1. S-doped Σ5 (210)[001] symmetric tilt grain boundary of bcc Mo, one solute per 0.89 nm² of GB, occupying the Mo site that is most compressed: r2SCAN (remark: this method missed its lab check) segregation energy from a substitutional site in bulk Mo (negative if bound) -1.12 eV